| Crystal | Space group | Case | Method | Atomic volume [A^3/atom] |
|---|---|---|---|---|
| Pb₂CdO₃ | #139 | - | r2SCAN | 17 |
| Ga₂NSb | #156 | - | LDA | 18 |
| VCoNiSi₃ | #160 | under uniaxial strain of +1.5% in the [1-100] direction | r2SCAN | 13 |
| Pt₂Cu₃Au₃ | #10 | P2/m chemical order, 67% hetero-pairs | EAM (force field) | 14 |
| La₃Cu₇Pd₂ | #166 | - | PBEsol | 17 |
| Sc₃Hf₂TaCo₆ | #65 | - | PBEsol | 15 |
| Rb₃MnO₄ | #121 | external pressure of 1 GPa | PBEsol | 20 |
| K2CaPbBr6 | Fm-3m | - | r2SCAN | 39 |
| Y₃Ga₇ | #65 | - | r2SCAN | 20 |
| CdHgZn₂Te₄ | #6 | - | HSE06 | 32 |
| YAgAl | #12 | - | N12 | 21 |
| PdN2F14 | I4/m | +3% biaxial strain in the (001) plane | rev-vdW-DF2 | 13 |